Calculated properties

At the r2SCAN on r2SCAN+rVV10 geometries level, a C atom (in C4H9Si; bonded to 3 H and Si) of reacted SiMe4 (split into C4H9Si (on Si) and 3 × H (on N)) on β-Si3N4 (0001) surface without adsorbates (0.67 nm⁻² coverage) (remark: the surface is metastable, as it has a lower form; other products may be lower) shows a ground-state Bader charge of C of -0.65 e, a C Bader charge (core-hole state, incl. hole charge) of -1.39 e and a number of electrons gained by the adsorbate on core-hole formation from Bader analysis, which overestimates the charge transfer of 0.21. At the TASK level, substitutional As on the Ga site near the interface of HfO2 on GaAs(110) (1.1 Å from interface 2 toward the GaAs bulk, bottom (110) GaAs/HfO2 boundary, bonds to 3 As + 1 O) (remark: one site in one model; one charge is only metastable; the same calculation in HSE06 missed its lab check) shows a defect transition level (+2/0) above EV of GaAs of -0.15 eV and a defect transition level (+1/0) above EV of GaAs of -0.37 eV. At the r2SCAN+rVV10 level, a surface O atom (bonded to 3 Zr, and to Zr of the adsorbate; 0.8 Å below the adsorbate-free surface's top heavy atom) beside intact adsorbed Zr(NMe2)4 on hydroxylated monoclinic ZrO2 (-111) facet with 4.5 μ-OH groups per nm² (0.75 nm⁻² coverage) (remark: a bond of the surface opens) shows a minimum O–Zr bond length of 2.20 Å, a max. O-Zr bond distance of 2.30 Å and an oxygen–zirconium bond distance to the adsorbate of 2.24 Å. At the binary-encounter-Bethe (BEB) theory on G0W0 levels//ωB97X-D3(BJ) level, gaseous Te(SiH3)Cl (name: chloro(silyl)tellurium) (remark: not checked against measurements) shows a total electron-impact ionization cross section Q_ion(10 eV) of 0.419 Å², a total electron-impact ionization cross section Q_ion(12 eV) of 1.25 Å², a total electron-impact ionization cross section Q_ion(15 eV) of 3.46 Å², a total electron-impact ionization cross section Q_ion(20 eV) of 6.94 Å², a total electron-impact ionization cross section Q_ion(30 eV) of 11.2 Å² and a total electron-impact ionization cross section Q_ion(50 eV) of 13.7 Å². According to rev-vdW-DF2, an ordered monolayer of the carboxylic acid C13H26O2 (R-COOH → RCOO* + H*, R = dodecyl, H* on a surface anion) on unmodified MgO (100) surface (molecules packed at 4.55 per nm², 2 to a cell) (remark: this kind of calculation missed its lab check; such changes were mostly too negative) has a work function change upon coating (vacuum level shift, no band bending) of 0.77 eV. According to HSE06 (partly with r2SCAN force constants) + T-matrix and Boltzmann transport, In-site Li in c-In2O3 (In site of C2 symmetry, charge state +1, 1 unpaired electrons, carrier scattering excluded) (remark: the same calculation in r2SCAN missed its lab check on dopants that give free carriers; the defect's scattering is probably a little low; leaves out scattering by the defect's spin or reorientation; rough, as an atom is too loosely held to be harmonic) has a defect density threshold for 10% suppression of κph at T = 300 K of 3.5e+19 cm⁻³ and a defect density threshold for 50% suppression of κph at T = 300 K of 6.1e+20 cm⁻³. At the LDA on r2SCAN+rVV10 geometries level, an orthorhombic (Pca2_1) ZrO2(001) ferroelectric capacitor with Ti-terminated TiN(111) electrodes at zero bias (8 cation planes thick, rock-salt TiN strained to fit the film, abrupt single-domain model, polarization counted from cubic fluorite, with 1 O added for each outermost cation at its top interface, polarized toward the top interface) (remark: the same calculation in HSE06 missed its lab check) shows an electron injection barrier at the electrode from which the polarization points away of 0.78 eV, an electron barrier Φe at the interface with positive bound polarization charge of 1.00 eV, a Schottky barrier for holes ΦBp (P away from the contact) of 3.07 eV and an EF − EV at the interface that the polarisation points towards of 2.85 eV. According to rev-vdW-DF2, Cl loss from adsorbed RhCl3 to give RhCl2* and Cl* on the Al/Rh termination of RhAl(110) after preadsorption of 3.0 CH3CH(CH2)CH3/nm² (in-plane cell area 1.01 nm²) (remark: the layer rearranges into a higher form than its reference, and a lower one may exist) has a length of the breaking Rh-Cl bond in the transition state of 2.74 Å, an imaginary frequency of the transition state (magnitude, rigid slab) of 104 1/cm, a net Bader charge of the adsorbate at the transition state of -1.76 e and a zero-point energy correction to the forward activation energy of -0.02 eV.